Computed values

formula, space group, case, functional, remark, result
"acetic acid adsorbed on Ge(111), with one H on each top Ge atom", -, "molecular adsorption, coverage 0.80 nm⁻²", ωB97M-V//r2SCAN+rVV10, not checked against measurements, "adsorption energy, defined as E(adsorbate/surface) − E(surface) − E(free adsorbate) -0.25 eV"
gas-phase proton-transfer reaction TaF5 + HBr → TaBrF4 + HF, -, -, PW6B95-D3(BJ)//ωB97X-D3(BJ), the same calculation in ωB97M-V missed its lab check on transition metals' reaction enthalpies, ΔH of reaction at 298 K 31.1 kJ mol⁻¹
coherently strained Al0.25Ga0.75N on GaN(0001), -, N atom (bonded to 3 Ga at 1.87 to 1.98 Å and 1 Al at 1.94 Å; 3.3 Å from the defect's centre; 4.2 Å into the Al0.25Ga0.75N from the interface at the N face (000-1) of GaN) at an N vacancy (charge +3; 4.1 Å into the Al0.25Ga0.75N from the interface at the N face (000-1) of GaN) in a stack, HSE06, one small model of the interface; the alloy is an ordered stand-in, N IAO charge (ground state) -0.89 e
reaction CH2C* → CH2* + C* on the Si-terminated tetragonal MoSi2(112) surface, -, -, RPBE//rev-vdW-DF2, the surface itself rearranges; the saddle has no imaginary mode on a rigid slab, activation energy (Ea) relative to the adsorbed reactant state 1.33 eV
gas-phase ligand-exchange reaction Ti(CH3)Cl3 + AlCl3 → TiCl4 + Al(CH3)Cl2, -, -, ωB97M-V//ωB97X-D3(BJ), -, Eckart tunnelling factor κ at 100 °C for the highest TS 1; Eckart tunnelling factor κ at 200 °C for the highest TS 1; Eckart tunnelling factor κ at 300 °C for the highest TS 1; Eckart tunnelling factor κ at 400 °C for the highest TS 1
"gas-phase abstraction by Cl from Al(CH3CH(CH3)O)(CH3)2, giving Al(CH3C(CH3)O)(CH3)2 + HCl", -, -, ωB97X-D3(BJ), -, "Hirshfeld charge q(Al) in the first product 0.62 e; Cl-H distance (new bond, second product) 1.28 Å; Mayer bond order of the new Cl-H bond in the second product 0.99; Hirshfeld atomic charge of Cl in the second reaction product -0.13 e"
"*HCOOH → *HCOO + *H on CO*-precovered Mo(110), 7.1 CO* nm⁻²", -, A = 1.12 nm², harmonic transition-state theory on rev-vdW-DF2, "this method missed its lab check on clean surfaces' barriers; the layer rearranges into a higher form than its reference, and a lower one may exist", lg(k_fwd/s⁻¹) at 200 °C 8.1; lg(k_fwd/s⁻¹) at 300 °C 9.0; lg(k_fwd/s⁻¹) at 400 °C 9.6; base-10 logarithm of the per-site reverse rate constant in s⁻¹ at 300 °C and unit coverages 1.0
bare Ag(111), -, "ordered monolayer of the alcohol C4H10O (R-OH → RO* + ½ H2, R = butyl), 3.97 molecules per nm², 2 per cell", rev-vdW-DF2, -, "number of gauche torsions along the tails, Ng 0 per cell; avg. no. of bonds to substrate 3 per molecule; mean bonding distance between oxygen in the molecule and silver in the surface 2.31 Å"
InAl3P4, P-43m, "Pt on Al's site, an ordered alloy", r²SCAN, this charge state isn't settled, Bader charge of the Pt atom in charge state -1 -0.31 e
"In-Ga-Zn oxide (amorphous, 5:1:6 metal atomic ratio)", -, "O atom (bonded to 3 In and 1 Zn at 2.04 to 2.31 Å), quenched, defect-free, sample ID 6", LAK on r2SCAN geometries, such values missed their lab check; a learned potential made the glass, C_Q (e²qQ/h) of ¹⁷O 2.63 MHz
amorphous In-Ga-Zn oxide (In:Ga:Zn = 1:2:1), -, "O atom (neighbours Ga at 1.86 Å (which has 4 O), Zn at 2.08 Å (4 O), In at 2.15 Å (6 O), In at 2.42 Å (6 O); 2.62 Å from the defect) at an O vacancy holding one H (charge +1; as H on metal; the missing O was bonded to 1 In and 2 Ga; nearest metals Ga at 1.8 Å, In at 2.3 Å, Zn at 2.8 Å, Zn at 2.8 Å and Zn at 3.1 Å)", LAK ΔSCF on r2SCAN geometries, "not checked against measurements; a learned potential made the glass; without the cell's charged background, about 0.2 eV higher per unit of positive charge", O 1s binding energy relative to the average for oxygen in the defect-free film -0.03 eV
w-AlN, -, "nearest-neighbor Ge_{Al}–S_{N} pair, charge +1, spin 1/2, about Cs symmetry, nucleus: Ge with 3 N at 1.90 to 1.91 Å and 1 S at 2.34 Å, part of the defect and with the most spin", DD-PBE0 on HSE06 geometries, this charge is never the stable one, ⁷³Ge quadrupolar coupling constant 7.50 MHz; local spin population from Voronoi analysis 0.343 electrons
low-density non-crystalline InGaZnO4 (mass density 5.24 g/cm³), -, "In atom (neighbours O at 2.04, 2.11, 2.16 and 2.51 Å; nearest metal Zn at 3.05 Å; 1.94 Å from the defect) with the most spin in its sphere at an O vacancy with one H 4.1 Å away (charge 0; as H on metal; the missing O was bonded to 2 In and 1 Zn; the metals nearest to the vacant site are In at 1.8 Å, In at 1.9 Å, Zn at 2.2 Å, Zn at 2.5 Å and In at 3.5 Å)", LAK on r2SCAN geometries, not checked against measurements; a learned potential made the glass; the isotropic part lacks core polarization; this form is never the stable one in HSE06, A_iso(¹¹⁵In) 2721 MHz; ¹¹⁵In HFCC (smallest-magnitude principal component) 2638 MHz; ¹¹⁵In hyperfine coupling tensor principal component (intermediate in magnitude) 2643 MHz; ¹¹⁵In HFCC (largest-magnitude principal component) 2882 MHz
reaction Co(Me-amd)2(g) + 1/2 (CH3)2NNH2(g) → Co(s) + 9/2 C2H4(g) + 11/6 N2(g) + 4/3 NH3(g), -, "Me-amd: N,N'-dimethylacetamidinate", r2SCAN+rVV10//rev-vdW-DF2, "this method missed its lab check, putting depositions too far uphill", reaction energy without zero-point or thermal corrections 1.70 eV; reaction Gibbs energy at 200 °C with all gaseous species at partial pressures of 1 bar -3.06 eV; reaction Gibbs energy at 300 °C with all gaseous species at partial pressures of 1 bar -3.95 eV; reaction Gibbs energy at 400 °C with all gaseous species at partial pressures of 1 bar -4.83 eV
Cl-terminated (-111) surface of monoclinic HfO2 with 9.2 Cl atoms per nm², -, "reaction Hf(CH3COO)* + Cl* + CH3COOH(g) → Hf(CH3COO)2* + HCl(g) at a top Hf atom (originally bonded to 4 O and 3 Cl), cell area 1.31 nm²", RPBE//r2SCAN+rVV10, not checked against measurements; includes the strain of a crowded layer; may include a rearrangement of the surface, reaction energy of the ligand uptake step 0.42 eV
amorphous In-Ga oxide (In:Ga = 1:1), -, "O atom (neighbours Ga at 1.88 Å (which has 4 O), Ga at 1.98 Å (5 O), In at 2.20 Å (5 O), In at 2.61 Å (5 O); 2.25 Å from the defect) at an O vacancy (charge 0; the missing O was bonded to 3 In and 1 Ga; nearest metals In at 1.7 Å, In at 2.0 Å, In at 2.4 Å, Ga at 2.4 Å and Ga at 3.4 Å)", r2SCAN with half a core hole, such values missed their lab check; a learned potential made the glass, "ΔE_onset (O K-edge XAS, relative to the same atom without the defect) -0.58 eV; defect-induced shift of the same atom's O K-edge absorption centroid -0.69 eV"
a-Si3N4 surface at coverages of 4.3 nm⁻² for NH2 and 4.3 nm⁻² for NH, -, "N atom (in a molecule with no bond to the surface; bonded to H and 2 Si) of intact adsorbed SiMe3(NHSiMe3), at a coverage of 0.86/nm²", HSE06 ΔSCF on r2SCAN+rVV10 geometries, "not checked against measurements; one small patch, and a learned potential made the glass; the surface is metastable, as it has a lower form", N 1s BE shift relative to N bonded to H and 2 Si in gaseous SiMe3(NHSiMe3) -1.64 eV
reaction Al(CH3CH(CH2)CH3)(N(CH3)2)* → Al(N(CH3)2)* + CH3CH(CH2)CH3* on Al-terminated D023-ZrAl3(110), -, -, r2SCAN+rVV10//rev-vdW-DF2, the same calculation in rev-vdW-DF2 missed its lab check, activation energy (Ea) relative to the adsorbed reactant state 0.84 eV
"MeOH adsorbed on bare tetragonal W2N(001), of the β-Mo2N type", -, "molecular adsorption, coverage 0.68 nm⁻²", RPBE, "the surface is metastable, as it has a lower form", "shortest interfacial O-W bond, adsorbate O to substrate W 2.30 Å"
amorphous Ga-Zn-O with Ga:Zn = 1:1, -, "O atom (bonded to 3 Ga; 3.64 Å from the defect) at interstitial H (charge -1; as H on metal; nearest metals Zn at 1.6 Å, Zn at 2.0 Å, Zn at 3.2 Å, Ga at 3.2 Å and Zn at 3.5 Å)", HSE06 on r2SCAN geometries, such values missed their lab check; a learned potential made the glass; usually not the lowest form at this charge, C_Q (e²qQ/h) of ¹⁷O 5.83 MHz
ordered Mg0.5Zn0.5Se, "P-4m2, tetragonal", "Au_{Zn}, alloy with ordered site occupancies", DD-RSH-CAM, this method missed its lab check on levels, 0–0 transition energy for electron capture starting from charge state 0 2.42 eV; Franck-Condon shift dFC for capture of an electron by a center of charge 0 0.33 eV; average phonon energy for electron capture in charge state 0 29 meV; lower limit on the Huang–Rhys factor for electron capture by a center of charge 0 11.6; classical nonradiative multiphonon (NMP) barrier for electron capture in charge state 0 3.26 eV; PL peak position for radiative electron capture by the 0 charge state 2.09 eV
bixbyite-type Y2O3(111) with 9.3 HBr per nm² adsorbed on the clean surface, -, cell area 1.94 nm², r2SCAN+rVV10, "a rebuilt layer, which a real surface needn't reach", mean Bader charge per added bromine atom bonded to 3 Y -0.74 e; average Br-Y distance for added Br with 3 bonded Y neighbors 2.984 Å
H interstitial in an amorphous In-W mixed oxide (In:W = 5:1 by moles of metal), -, "165-atom supercell, sample 2, EF at the CBM, referenced to ½H2", DD-PBE0, "a learned potential made the glass; the activation energy is too high, to judge by measurements on In-Ga-Zn oxides", "E_f + Em (lowest formation energy, long-range migration barrier), q = +1 0.99 eV"
single Mo adatom at a type-A step edge (square microfacet) of Au(111), -, -, r2SCAN+rVV10, "the adatom is metastable, as it's lower once it enters or rearranges the surface", "adsorption energy difference between the foot of the step and the terrace (step minus terrace, negative if the step is favored) -0.968 eV"
monoclinic ZrO2(-111) hydroxylated with 2.3 terminal and 2.3 bridging OH plus 2.3 H2O per nm², -, "etch step *Zr + *OH + HI(g) → *Zr-I + H2O(g) (HI turning OH into H2O), in-plane cell area of 1.33 nm²", RPBE//r2SCAN+rVV10, not checked against measurements; no saddle was found, "max(E_later − E_earlier) over all pairs of states on the reaction pathway, desorption included 0.40 eV"
a bilayer of SnSSe (S-Sn-Se from the bottom) on HfSe2 sliding from AbC AcB to AbC BaC stacking, -, "sites lettered from the bottom, anions in capitals, strained to a common lattice", optB86b-vdW, "not checked against measurements; rough, as the gap is nearly or fully closed", "electrostatic potential step change (top − bottom, in vacuum) -130.9 mV; switchable 2D sheet polarization (half the size of the change in dipole per area normal to the plane) 0.580 pC/m"
gaseous IrCl(PF3), -, name: chloro(trifluorophosphine)iridium, binary-encounter-Bethe (BEB) theory on G0W0 levels//ωB97X-D3(BJ), not checked against measurements, total electron ionization (EI) cross-section maximum 15.6 Å²; electron energy at the ionization cross section maximum 84 eV
zinc-blende GaAs, F-43m, "Bi on Ga's site, net spin 1 μB at charge +1 and 0 μB at charge 0", r²SCAN, this method missed its lab check, charge-state transition level (+/0) referenced to the VBM 0.54 eV; charge-state transition level (+/0) under the CBM 0.41 eV
amorphous La2O3 with one added Zn atom, -, EF at midgap, HSE06 on r2SCAN geometries, not checked against measurements; a learned potential made the glass, lowest-energy charge state 2 e
"MgZnO2(Pmc21):Nb_Mg 6.25%, 1.3×10²¹ cm⁻³", -, "ordered alloy, neutral dopants in a periodic supercell, undoped r2SCAN lattice parameters, without SOC", TASK on r2SCAN geometries, the same calculation in HSE06 missed its lab check, "Burstein–Moss shift ΔEBM (undoped host, rigid bands, same electron concentration) 1.032 eV; optical effective mass of the undoped host in the rigid-band approximation at the same electron concentration 0.515 mₑ; bare plasma frequency ωp of the pristine host under rigid-band n-type doping to the same carrier density 1.88 eV"
θ-Al2O3, C2/m, "N on O's site, charge +2, at a 3-fold site of O, C1 symmetry", PBEsol at r2SCAN's lattice, -, d(N–O) at the defect 1.385 Å
2H-Se2W, "P63/mmc, hexagonal", "nearest-neighbor N_{Se}–Nb_{W} pair, 2H polytype, at the measured lattice, charge -1, Cs symmetry, local vibrational mode: the 2nd highest of 3", PBEsol, -, harmonic vibrational frequency 567 cm⁻¹